{"compound": "Li8ReO6", "space_group": "R-3", "method": "r2SCAN meta-GGA", "basal-plane hole effective mass [m₀]": 11, "m*h,∥c [m₀]": 4.1}
{"compound": "Rb6HCl2F3", "space_group": "C2/m", "method": "r2SCAN+rVV10", "b-axis hole mass mh,b [m₀]": 2.9}
{"compound": "YSeF", "space_group": "P-6m2", "method": "r2SCAN meta-GGA", "basal-plane hole effective mass [m₀]": 1.2, "m*h,∥c [m₀]": 2.0}
{"compound": "Fr2NaMo3F12", "space_group": "R-3m", "method": "r2SCAN+U", "basal-plane hole effective mass [m₀]": 4.9, "m*h,∥c [m₀]": 46}
{"compound": "K2PbIn2O6", "space_group": "C2/m", "method": "r2SCAN meta-GGA", "b-axis hole mass mh,b [m₀]": 2.0, "hole mass 3° off the a-axis [m₀]": 5.2, "hole effective mass mh* at 3° from the (001) normal [m₀]": 27}
{"compound": "Al2VO(BO3)2", "space_group": "R32", "method": "r2SCAN+U", "basal-plane hole effective mass [m₀]": 8.2}
{"compound": "ScAsS3", "space_group": "Pnma", "method": "r2SCAN+rVV10", "b-axis hole mass mh,b [m₀]": 0.91, "hole effective mass along a [m₀]": 1.1, "m*h,∥c [m₀]": 1.6}
{"compound": "K2MnSe2", "space_group": "Ibam", "method": "r2SCAN+rVV10", "m*h,∥c [m₀]": 2.6, "b-axis hole mass mh,b [m₀]": 10, "hole effective mass along a [m₀]": 12}
{"compound": "SrGa4Se7", "space_group": "Pmn21", "method": "r2SCAN+rVV10", "b-axis hole mass mh,b [m₀]": 0.51, "m*h,∥c [m₀]": 3.0, "hole effective mass along a [m₀]": 4.6}
{"compound": "Ca2LaCu2GaO7", "space_group": "Ima2", "method": "r2SCAN meta-GGA", "b-axis hole mass mh,b [m₀]": 0.36, "m*h,∥c [m₀]": 0.63}
{"compound": "C12H10BiBr3N2", "space_group": "P-1", "method": "r2SCAN+rVV10", "m*h (15° off [10−1]) [m₀]": 2.6, "m*h (19° off [101]) [m₀]": 3.8, "effective hole mass along a direction 12 degrees from the crystallographic b axis [m₀]": 9.2}
{"compound": "Sb2O(SO4)2", "space_group": "P41212", "method": "r2SCAN meta-GGA", "basal-plane hole effective mass [m₀]": 3.7, "m*h,∥c [m₀]": 1.5}
{"compound": "Sr2CaTi3O9", "space_group": "P4/mmm", "method": "r2SCAN meta-GGA", "basal-plane hole effective mass [m₀]": 1.9, "m*h,∥c [m₀]": 1.9}
{"compound": "K6U5V2O23", "space_group": "P21/c", "method": "r2SCAN meta-GGA", "hole mass 2° off the bc-plane normal [m₀]": 3.0, "effective mass of holes at 2° to the c-axis [m₀]": 4.5}
{"compound": "RbTlGa2Cl8", "space_group": "R-3", "method": "r2SCAN+rVV10", "basal-plane hole effective mass [m₀]": 7.8, "m*h,∥c [m₀]": 8.8}
{"compound": "K2MnCl4F2", "space_group": "C2/m", "method": "r2SCAN+U", "b-axis hole mass mh,b [m₀]": 0.99, "m*h,∥c [m₀]": 1.2, "hole effective mass along a* [m₀]": 24}